| Crystal | Symmetry | Case | Functional | Remark | Result |
|---|---|---|---|---|---|
| TiN(001)/a-Al₂O₃/TiN(001) stack with 5.2 excess O nm⁻² and an interstitial N | - | 1.0 Å from the outermost electrode layer at interface 1, areal density 8.6×10¹³ cm⁻² | r2SCAN meta-GGA | one site in one model; includes another atom's leaving its site; not checked against measurements | formation energy at the electrode's Fermi level (against N2 molecules) 1.45 eV |
| SiCl adlayer/MoSi₂(101̄1) (hexagonal phase, Si-terminated) | - | slab area 1.07 × 10⁻¹⁴ cm² per cell | RPBE//rev-vdW-DF2 | not checked against measurements | mean formation energy per adsorbate (8.4 per nm², against SiH4(g), HCl(g) and H2(g)) -0.64 eV; mean formation energy per adsorbate (9.4 per nm², against SiH4(g), HCl(g) and H2(g)) -0.46 eV; mean formation energy per adsorbate (10.3 per nm², against SiH4(g), HCl(g) and H2(g)) -0.30 eV |
| reaction Al(CH3CH(CH2)CH3)2(CH3)* → Al(CH3CH(CH2)CH3)(CH3)* + CH3CH(CH2)CH3* on Al-terminated Al3Ta(110) | - | - | optB88-vdW//rev-vdW-DF2 | the same calculation in rev-vdW-DF2 missed its lab check; the saddle has no imaginary mode on a rigid slab; the path may not begin at the reactant's pose | energy of the transition state relative to the gas-phase reactant -1.19 eV |
| titanium-doped HfO₂, antipolar orthorhombic phase (Pbca), dopant concentration 12.5% of cation sites | - | no applied stress, one SQS realization with cell contents Hf₂₈Ti₄O₆₄ | r2SCAN meta-GGA | not checked against measurements | energy relative to the polar Pca21 phase -9.6 meV per formula unit |
| a-In–Ga–Zn–O with cation ratio In:Ga:Zn = 1:3:2 | - | O atom (bonded to 1 In, 1 Ga and 1 Zn at 1.84 to 2.16 Å), defect-free, melt-quenched sample 2 | LAK on r²SCAN geometries | such values missed their lab check; a learned potential made the glass | quadrupole coupling C_Q of ¹⁷O 4.84 MHz |
| polar orthorhombic (Pca21) ZrO₂ with Mg on 3.12% of the cation sites and Nb on 6.25% of the cation sites | - | no applied stress, one SQS realization with cell contents Zr₂₉Nb₂MgO₆₄ | HSE06 hybrid DFT | not checked against measurements | calculated band gap (counting any defect levels) 4.76 eV |
| aniline adsorbed on fluorinated α-Al2O3(0001), with 15.3 bridging F per nm² | - | adsorbed without dissociation, 0.73/nm² | rev-vdW-DF2//r²SCAN+rVV10 | not checked against measurements | adsorption energy (negative if bound) -0.42 eV |
| 4H-silicon carbide | - | La on the Si site, 4H, Si(k) site, q = -1 | HSE06 (partly with r²SCAN force constants) + T-matrix | not checked against measurements; the defect's scattering is probably a little low; a weak resonance can come from the cell's size; from a small supercell, whose images affect the defect strongly | resonant phonon-scattering frequency 2.8 THz |
| polar orthorhombic ZrO₂ (space group 29) with cation-site Zn at 9.38% and compensating O vacancies on 4.69% of the O sublattice | - | no applied stress, one SQS realization with cell contents Zr₂₉Zn₃O₆₁ | HSE06 hybrid DFT | not checked against measurements | lattice constant a 5.242 Å; lattice constant b 5.049 Å; lattice constant c 5.109 Å |
| V_O in amorphous Ga-Zn-O (Ga:Zn = 2:1 at. ratio) | - | n = 32 electron-trap sites, EF = E_CBM | HSE06 hybrid DFT | a learned potential made the glass; not checked against measurements | share of sites whose stable charge is 0 94 %; share of sites whose stable charge is +2 6 % |
| diamond cubic Si | Fd-3m | interstitial Rh, net spin 1 μB at charge 0 and 0 μB at charge -1 | r²SCAN + one-dimensional multiphonon theory with HSE06 coupling | from an extrapolated curve; other routes probably dominate; such values missed their lab check badly, and real capture can be far faster | direct multiphonon capture cross-section at 300 K (hole capture at charge -1) 3.3e-15 cm² |
| amorphous HfO₂ sandwiched between two Ru(0001) electrodes | - | Hf atom (bonded to 5 O at 2.03 to 2.15 Å and 3 Ru at 3.05 to 3.57 Å; 2.8 Å into the amorphous HfO2 from the electrode's outer plane) in a stack | PBEsol ΔSCF on r²SCAN geometries | atoms' shifts narrowly missed their lab check; one small model of the interface; the stack has a lower, rebuilt form; a final state screened by an electron from the metal, up to 1 eV under the poorly screened one; the oxide's binding energies are probably too high | difference of the Hf 4f binding energy from that of gaseous HfF4 (the solid's counted from the Fermi level, and the gas's from the vacuum level) -9.08 eV |
| oxidative addition RhCl(CO)₂(g) + SiH₄(g) → RhH(SiH₃)Cl(CO)₂(g) | - | - | ωB97X-D3(BJ) | - | Hirshfeld charge on the Rh in the product 0.19 e |
| the gas-phase dissociative electron attachment e⁻ + TaO(NH2)3 → TaO(NH2)2⁻ + NH2 | - | - | r²SCAN-D4//ωB97X-D3(BJ) | not checked against measurements | thermochemical threshold energy at 0 K 3.71 eV |
| tetragonal BTO | - | Fe on the Ti site | r2SCAN meta-GGA | the perfect host is probably unstable at 0 K | Bader charge of the Fe atom (defect charge +1) 1.92 e; Bader charge of the Fe atom (defect charge 0) 1.87 e; Bader charge of the Fe atom (defect charge -1) 1.82 e; Bader charge of the Fe atom (defect charge -2) 1.51 e |
| beta-silicon nitride | P6₃/m, #176 | Fe on the Si site, q = -2, S = 4/2, n_def = 1×10²⁰ cm⁻³, without phonon–carrier scattering, orientational average | HSE06 (partly with r²SCAN force constants) + T-matrix and Boltzmann transport | the same calculation in r2SCAN missed its lab check on dopants that give free carriers; the defect's scattering is probably a little low; leaves out scattering by the defect's spin or reorientation; may not be converged in the phonon mesh; this method makes the pure crystal's conductivity far too high | lattice thermal conductivity at 300 K (with only the defect's force-constant change) 84.6 W/(m K) |
| a-HfO₂/ML-WS₂ | - | O dangling bond (backed by two Hf) (charge -1; 1.2 Å into the amorphous HfO2 from the interface; nearest its centre are O at 0.0 Å, Hf at 1.9 Å and Hf at 2.0 Å) in a stack | PBEsol on HSE06+D3(BJ) geometries | atoms' shifts narrowly missed their lab check; one small model of the interface | initial-state S 2p binding-energy shift caused by the defect (one atom 3.1 Å from the defect's centre) -0.22 eV; initial-state O 1s binding-energy shift caused by the defect (one atom 3.2 Å from the defect's centre) -0.21 eV; initial-state O 1s binding-energy shift caused by the defect (one atom 3.3 Å from the defect's centre) -0.26 eV; initial-state S 2p binding-energy shift caused by the defect (one atom 3.3 Å from the defect's centre) -0.11 eV; initial-state S 2p binding-energy shift caused by the defect (one atom 3.4 Å from the defect's centre) -0.12 eV; initial-state O 1s binding-energy shift caused by the defect (one atom 3.4 Å from the defect's centre) -0.03 eV |
| ZrO₂ glass | - | one N2 molecule, deepest energy well in a single cell, centered 2.01 Å from the closest atom of the undisturbed matrix, with a closest contact of 2.41 Å between N and Zr | rev-vdW-DF2 on r²SCAN+rVV10 geometries | not checked against measurements; a learned potential made the glass; for the intact gas, which may also react with the glass | solution energy (from the free gas, negative if bound) 1.07 eV |
| amorphous InGaZnO₄ with a low mass density of 5.53 g cm⁻³ | - | O atom (neighbours Ga at 1.94 Å (which has 5 O), In at 2.08 Å (4 O), In at 2.19 Å (6 O); 3.5 Å from the defect) at an O vacancy (charge 0; the missing O was bonded to 2 In and 2 Ga; nearest metals Ga at 1.7 Å, In at 1.8 Å, In at 2.4 Å, Ga at 2.5 Å and In at 3.3 Å) | HSE06 on r²SCAN geometries | such values missed their lab check; a learned potential made the glass | quadrupole coupling C_Q of ¹⁷O 4.99 MHz; field-gradient asymmetry η 0.47 |
| Al at the (101̄2)[12̄10] symmetric tilt grain boundary of hcp Ru | - | area per solute atom of 0.69 nm² | RPBE | only its sign in r2SCAN was checked against measurements | Rice-Wang change in the work of separation per solute atom (negative if embrittling) (solute at its most stable site on either fracture surface) -0.43 eV |
| gas-phase protolysis Ir(EtCp)(chd) + CH3OH → Ir(CH3O)(chd) + EtCpH | - | EtCpH: 1-ethylcyclopentadiene, chd: 1,3-cyclohexadiene | transition-state theory with Eckart tunneling on PW6B95-D3(BJ)//ωB97X-D3(BJ) | the same calculation in ωB97M-V missed its lab check on rates; part of the path wasn't followed, so the barrier may be higher | log10 of the rate constant in cm³ molecule⁻¹ s⁻¹ (100 °C, high-pressure limit) -35.9; log10 of the rate constant in cm³ molecule⁻¹ s⁻¹ (200 °C, high-pressure limit) -31.4; log10 of the rate constant in cm³ molecule⁻¹ s⁻¹ (300 °C, high-pressure limit) -28.5; log10 of the rate constant in cm³ molecule⁻¹ s⁻¹ (400 °C, high-pressure limit) -26.4 |
| hexagonal lanthana | - | Sc on the La site, optimal growth conditions for doping, Sc at -0.79 eV and La at 0 eV on a chemical-potential scale where the pure elements are 0 | r²SCAN with HSE06 band edges | not checked against measurements | formation energy with Fermi level at valence band top (charge +2) -0.49 eV; formation energy with Fermi level at valence band top (charge 0) 1.17 eV; formation energy with Fermi level at valence band top (charge -1) 5.99 eV; formation energy with Fermi level in mid gap 1.17 eV |
| model SiOCH: methylated a-SiO₂, 2.8 Si-CH₃ nm⁻², 1.4 OH nm⁻² | - | acetylacetone (enol) adsorbed, 1.45 nm² of surface per supercell | ωB97M-V//r²SCAN+rVV10 | not checked against measurements; one patch of a glass that a learned potential made; the slab may have a lower form | molecular adsorption energy (negative if bound) -0.87 eV |
| the gas-phase dissociative electron attachment e⁻ + GeOI → GeO⁻ + I | - | - | r²SCAN-D4//ωB97X-D3(BJ) | not checked against measurements | thermochemical threshold energy at 0 K 0.26 eV |
| Gd-substituted Pbca HfO₂ (antipolar orthorhombic), Gd/(all cations) = 6.25%, compensating O vacancy site fraction = 1.56% | - | no applied stress, one SQS realization with cell contents Hf₃₀Gd₂O₆₃ | r²SCAN+rVV10 | - | mean Bader charge of Gd 2.21 e; mean Bader charge of Hf 2.73 e; mean Bader charge of O -1.37 e |
| gas-phase reaction HfCl4(NH2Me) → HfCl4 + MeNH2 | - | - | a collision-limit estimate on r²SCAN-D4//PBE0-D3(BJ) | not checked against measurements | log10 of an upper bound on the high-pressure rate constant in s⁻¹ (200 °C) 6.4; log10 of an upper bound on the high-pressure rate constant in s⁻¹ (300 °C) 8.3; log10 of an upper bound on the high-pressure rate constant in s⁻¹ (400 °C) 9.7 |
| amorphous In-Ga oxide (In:Ga = 1:1) | - | O atom (neighbours In at 2.03 Å (which has 6 O), In at 2.07 Å (6 O), In at 2.14 Å (6 O)), defect-free, quenched sample 3, 1 eV broadening, energy scale calibrated to ZnO's measured peak | LAK with a full core hole on r²SCAN geometries | not checked against measurements; a learned potential made the glass | peak cross-section of the O K-edge absorption (1st of 2 peaks) 1.05 Mb; peak cross-section of the O K-edge absorption (2nd of 2 peaks) 0.73 Mb |
| gas-phase dissociative electron attachment e⁻ + WOCl4(SMe2) → WCl4(SMe2)⁻ + O | - | - | PBE0-D3(BJ)//ωB97X-D3(BJ) | not checked against measurements | thermochemical threshold energy at 0 K 3.54 eV |
| germanium | - | substitutional O, neutral, O relaxed off-center, defect concentration 1 × 10²⁰ cm⁻³ | r²SCAN + T-matrix and Boltzmann transport | this method missed its lab check; rough, as an atom is too loosely held to be harmonic; sensitive to a small gap between the defect's levels | mean phonon-defect scattering rate from the mass change alone (0.5 THz) 0.0065 ns⁻¹; mean phonon-defect scattering rate from the mass change alone (1 THz) 0.11 ns⁻¹; mean phonon-defect scattering rate from the mass change alone (1.5 THz) 0.61 ns⁻¹; mean phonon-defect scattering rate from the mass change alone (2 THz) 3.6 ns⁻¹; mean phonon-defect scattering rate from the mass change alone (3 THz) 23 ns⁻¹; mean phonon-defect scattering rate from the mass change alone (4 THz) 32 ns⁻¹ |
| near-interface V_O in a SiO₂/Si₃N₄ stack | - | depth 0.2 Å in a-Si₃N₄ from interface 1, site with 2 Si bonds, Fermi level at the a-Si₃N₄ valence-band maximum, referenced to O₂ molecules | r2SCAN meta-GGA | one site in one model; the defect moves or rebonds away from this site; not converged with the cell's size; not checked against measurements | formation energy (charge +2) 6.93 eV |
| Sc-doped wurtzite AlN with Sc on 8.33% of cation sites | - | (0001) monodomain film, in-plane biaxial strain -2%, a single quasi-random Al₄₄Sc₄N₄₈ configuration | DFT (PBEsol) | not checked against measurements | piezoelectric constant e33 1.36 C/m²; piezoelectric constant e31 -0.76 C/m²; piezoelectric constant e15 -0.47 C/m²; piezoelectric constant e31,f of a clamped film -1.22 C/m² |
| amorphous InGaO_x (In/Ga = 1/5) | - | Ga atom (neighbours O at 1.81, 1.84, 1.85 and 1.86 Å; nearest metal Ga at 2.84 Å; 2.88 Å from the defect) at interstitial H (charge 0; as unbonded H; nearest metals Ga at 2.2 Å, Ga at 2.9 Å, Ga at 3.0 Å, Ga at 3.1 Å and Ga at 3.1 Å) | r2SCAN meta-GGA | a learned potential made the glass; this form is never the stable one in HSE06 | net s spin on the atom (in its PAW sphere) -0.001 electrons; net p spin on the atom (in its PAW sphere) -0.002 electrons; net d spin on the atom (in its PAW sphere) 0.001 electrons |